Calculated properties

Q: What does LDA give for Al (space group Fm-3m) (at 5 GPa) (remark: doubtful: it includes the strain energy of another functional's geometry)?
A: The ΔH relative to BCC is -112.0 meV per atom.